1. La2IrRu2Ni (space group C2/m): r2SCAN mean distance from Ru to its 6 nearest neighbours 2.667 Å, mean distance from Ir to its 6 nearest neighbours 2.744 Å